At the r2SCAN level, cubic Cu₂RhGa (F-43m) shows a nearest neighbours (Cu–Cu) of 2.54 Å, a nearest neighbours (Cu–Ga) of 2.54 Å and a nearest neighbours (Cu–Rh) of 2.54 Å.
According to r²SCAN+rVV10, rhombohedral Rb₃Y₃HfSe₈ (R-3m) has a nearest neighbours (Hf–Se) of 2.71 Å, a nearest neighbours (Y–Se) of 2.85 Å and a nearest neighbours (Rb–Se) of 3.39 Å.
At the r²SCAN+rVV10 level, orthorhombic tin monotelluride (SnTe) (Cmcm) shows a nearest neighbours (Sn–Te) of 2.91 Å.
At the r²SCAN+rVV10 level, tetragonal LaHfSb (I4/mmm) shows a nearest neighbours (Hf–Sb) of 3.02 Å and a nearest neighbours (La–Sb) of 3.24 Å.
According to r²SCAN+rVV10, triclinic C₁₁H₁₂N₂O₂ (P-1) has a nearest neighbours (H–N) of 1.03 Å, a nearest neighbours (C–H) of 1.08 Å, a nearest neighbours (C–O) of 1.24 Å, a nearest neighbours (C–N) of 1.34 Å and a nearest neighbours (C–C) of 1.38 Å.
At the r2SCAN level, tetragonal IrCuSn₄ (I4/mcm) shows a nearest neighbours (Ir–Cu) of 2.79 Å and a nearest neighbours (Ir–Sn) of 2.82 Å.
According to r2SCAN, orthorhombic VFeRuIr (Pmmm) has a nearest neighbours (Fe–Ir) of 2.59 Å and a nearest neighbours (V–Ru) of 2.59 Å.
At the r²SCAN+rVV10 level, tetragonal CsHF (I4/mmm) shows a nearest neighbours (H–H) of 0.76 Å, a nearest neighbours (H–F) of 2.27 Å and a nearest neighbours (Cs–F) of 2.85 Å.
According to r²SCAN+rVV10, monoclinic BiCdBr (Cm) has a nearest neighbours (Cd–Br) of 2.71 Å and a nearest neighbours (Bi–Cd) of 2.80 Å.
According to r2SCAN, orthorhombic ScIrGa (Pnma) has a nearest neighbours (Ir–Ga) of 2.51 Å and a nearest neighbours (Sc–Ir) of 2.69 Å.
According to r²SCAN+rVV10, rhombohedral LiY₄BiS₈ (R3m) has a nearest neighbours (Li–S) of 2.52 Å, a nearest neighbours (Y–S) of 2.60 Å and a nearest neighbours (Bi–S) of 2.71 Å.
According to r2SCAN, orthorhombic La₄Pd₃Cu (Pmm2) has a nearest neighbours (Pd–Cu) of 2.87 Å, a nearest neighbours (Pd–Pd) of 3.04 Å and a nearest neighbours (La–Pd) of 3.07 Å.
According to r2SCAN, CaPd6As4 (P-6m2) has a nearest neighbours (Pd–As) of 2.46 Å and a nearest neighbours (Ca–As) of 3.08 Å.
According to r2SCAN, hexagonal Y₃RuIn₃Si₂ (P-62m) has a nearest neighbours (In–Si) of 2.79 Å, a nearest neighbours (Ru–In) of 2.79 Å and a nearest neighbours (Y–Ru) of 2.95 Å.
At the r²SCAN+rVV10 level, triclinic C₇H₁₀N₆O₈S (P-1) shows a nearest neighbours (H–O) of 0.97 Å, a nearest neighbours (H–N) of 1.01 Å, a nearest neighbours (C–H) of 1.08 Å, a nearest neighbours (O–N) of 1.23 Å, a nearest neighbours (C–O) of 1.24 Å and a nearest neighbours (C–N) of 1.33 Å.
At the r2SCAN level, orthorhombic AgZnSb (Aem2) shows a nearest neighbours (Zn–Sb) of 2.62 Å and a nearest neighbours (Ag–Zn) of 2.65 Å.